formula & space group & system & functional & result \\
\hline
hexagonal InZn$_2$N & P6$_3$/mmc & same cell size and shape as Mg$_2$InN & r2SCAN & mean distance to the nearest neighbour 2.395 Å; mean distance from the Zn site to its 3 nearest neighbours 2.123 Å \\
orthorhombic IrCr$_2$ & Cmcm & sheared by +2.25% between the [100] and [010] axes & r2SCAN & mean distance to the nearest neighbour 2.535 Å; shortest distance from Cr to its first shell of neighbours 2.482 Å; longest distance from Cr to its first shell of neighbours 2.778 Å \\